Simulation summary

Mo₂O₇Sn (space group Pnma); r²SCAN+rVV10; calculated density: 6.01 g/cm^3; energy above the lowest-energy combination of other phases: 35 meV atom⁻¹; cohesive energy Ec: 5.58 eV atom⁻¹; DOS(EF): 0.30 per eV per atom
As₂CrSnSr (space group I4mm); r2SCAN; calculated density: 5.70 g/cm^3; energy above the lowest-energy combination of other phases: 156 meV atom⁻¹; cohesive energy Ec: 3.40 eV atom⁻¹; DOS(EF): 0.11 per eV per atom